Simulation summary

formula	case	theory	strain energy [meV/atom]	uniaxial normal stress (compression negative) [GPa]
chalcopyrite zinc tin nitride	uniaxial ε_[001] = +2%, ε$_⊥$ = 0	DFT-PBEsol	3.190	4.108